* Al5 B2 P7 (R3m): r2SCAN computed minimum vertical band gap 1.410 eV